First-principles data

| crystal | symmetry | case | method | remark | E_form [eV] |
|---|---|---|---|---|---|
| V₂MoCo | Fm3̄m, cubic | neutral missing molybdenum atom (Va_Mo), 32-atom cell, from the pure elements | r2SCAN | - | 2.00 |
| YNiP | P6₃/mmc, hexagonal | neutral nickel-on-yttrium antisite (Ni_Y) (site 1 of 2), 36-atom cell, from the pure elements | LDA | doubtful: it includes the strain energy of another functional's geometry | 4.55 |
| RbNaO | P4/nmm | neutral Rb vacancy, 24-atom cell, from the pure elements | LDA | doubtful: it includes the strain energy of another functional's geometry | 2.21 |
| Na₂ThF₆ | P3̄1m, trigonal | neutral missing fluorine atom (v_F), 27-atom cell, from the pure elements | HSE06 | doubtful: it includes the strain energy of another functional's geometry | 6.70 |
| ZrW2MoS8 | Cm | neutral S vacancy (site 4 of 4), 24-atom cell, from the pure elements | PET-OMAD-S (machine-learned potential) | doubtful: it includes the strain energy of another functional's geometry | 2.23 |
| ordered BaGa₀.₅Al₀.₅ | R3m, rhombohedral | neutral missing aluminum atom (v_Al), 28-atom cell, from the pure elements | MACE-MPA-0 (machine-learned potential) | - | 1.07 |
| Ga₅N₂PAs₂ | Cm, monoclinic | neutral missing gallium atom (v_Ga) (next to 1 N), 30-atom cell, from the pure elements | SOGGA | doubtful: it includes the strain energy of another functional's geometry | 1.98 |
| Ca2Rh3AlSi4 | P-4m2 | neutral Rh vacancy (5-fold site), 30-atom cell, from the pure elements | PBEsol | - | 2.20 |
| Mg₂Au | Pnma, orthorhombic | neutral missing magnesium atom (v_Mg) (site 1 of 2), 24-atom cell, Mg-rich | WC | doubtful: it includes the strain energy of another functional's geometry | 1.49 |
| Ag₅Al₇ | Pm, monoclinic | neutral missing aluminum atom (v_Al) (site 1 of 5), 24-atom cell, Al-rich | r2SCAN+SOC | doubtful: it includes the strain energy of another functional's geometry | 0.54 |
| Pd₅CuGa₆ | C2/m, monoclinic | neutral copper-on-palladium antisite (Cu_Pd) (site 3 of 3), 36-atom cell, from the pure elements | SevenNet-0 (machine-learned potential) | doubtful: it relaxed to a cell whose proportions differ from the given one's by over 8% | 1.04 |
| CaAlSiN₃ | P2₁, monoclinic | neutral interstitial oxygen (Oᵢ), 36-atom cell, from the pure elements | HSE06 | - | -0.14 |
| SrLaIr₄Ge₄ | P4/mmm, tetragonal | neutral iridium-on-germanium antisite (Ir_Ge) (site 1 of 2), 30-atom cell, from the pure elements | HSE06 | doubtful: it includes the strain energy of another functional's geometry | 1.40 |
| AuAl₇ | Fm3̄m, cubic | neutral missing aluminum atom (v_Al) (next to 10 Al and 2 Au), 64-atom cell, Au-rich | HSE06 | doubtful: it includes the strain energy of another functional's geometry | 0.41 |
| LaFeCoB2 | I-4m2 | neutral La-on-Fe antisite, 25-atom cell, from the pure elements | HSE06 | doubtful: it includes the strain energy of another functional's geometry | 4.83 |
| HfPt6Cu | P4/mmm | neutral Hf vacancy, 32-atom cell, from the pure elements | PBEsol | - | 5.61 |
| RhPd₃Ge₄ | Pm, monoclinic | neutral rhodium-on-germanium antisite (Rh_Ge) (site 1 of 4), 32-atom cell, from the pure elements | PBEsol | - | 2.52 |
| LaOH | F-43m | neutral Li interstitial, 24-atom cell, from the pure elements | r2SCAN+rVV10 | - | 1.48 |
| NbMoS₂Se₂ | Pm, monoclinic | neutral missing sulfur atom (v_S) (site 3 of 4), 24-atom cell, from the pure elements | rVV10 | - | 3.45 |
| BaAuZn₂Ge | I4mm, tetragonal | neutral missing zinc atom (v_Zn), 25-atom cell, from the pure elements | PET-OMat-S (machine-learned potential) | - | 0.68 |
| SnGe₄SiN₈ | F4̄3m, cubic | neutral interstitial oxygen (Oᵢ), 28-atom cell, from the pure elements | HSE06 | doubtful: it includes the strain energy of another functional's geometry | 0.61 |
| Mg₄RhCu₃ | P4/mmm, tetragonal | neutral missing copper atom (v_Cu) (site 1 of 3), 32-atom cell, from the pure elements | WC | doubtful: it includes the strain energy of another functional's geometry | 0.52 |
| Ba₂Mg₂Ga | C2/c, monoclinic | neutral gallium self-interstitial (Gaᵢ), 40-atom cell, from the pure elements | LDA | doubtful: it includes the strain energy of another functional's geometry | -0.13 |
| Sr₃Pd | Cmcm, orthorhombic | neutral missing palladium atom (v_Pd), 24-atom cell, Pd-rich | HSE06 | doubtful: it includes the strain energy of another functional's geometry | 1.83 |
| Ta₂WVS₈ | Imm2, orthorhombic | neutral missing tantalum atom (Va_Ta), 24-atom cell, from the pure elements | HSE06+D3(BJ) | doubtful: it includes the strain energy of another functional's geometry | 6.55 |
| ZnPbTi₄N₂ | P6̄m2, hexagonal | neutral missing nitrogen atom (v_N), 32-atom cell, from the pure elements | r2SCAN+rVV10 | - | 4.78 |
| Ti₃Ta₂NbRu₆ | I4mm, tetragonal | neutral missing ruthenium atom (v_Ru) (site 1 of 3), 24-atom cell, from the pure elements | LDA | doubtful: it includes the strain energy of another functional's geometry | 2.18 |
| Yb₂Pd₂In | P4/mbm, tetragonal | neutral missing ytterbium atom (v_Yb), 40-atom cell, from the pure elements | PBEsol | - | 3.09 |
| NaSrVF6 | P312 | neutral V interstitial, 27-atom cell, from the pure elements | HSE06 | doubtful: it includes the strain energy of another functional's geometry | 0.75 |
| V₃Mo₅N₈ | P2/m, monoclinic | neutral missing nitrogen atom (Va_N) (site 3 of 4), 32-atom cell, from the pure elements | PBEsol | - | 2.84 |
| Hf₆PtTe₂ | P31m, trigonal | neutral hafnium-on-tellurium antisite (Hf_Te), 27-atom cell, from the pure elements | PET-OMat-S (machine-learned potential) | - | 1.68 |
| TiPt₃Se₈ | P3̄m1, trigonal | neutral missing selenium atom (v_Se) (site 3 of 4), 36-atom cell, from the pure elements | MS0 | doubtful: it includes the strain energy of another functional's geometry | 2.28 |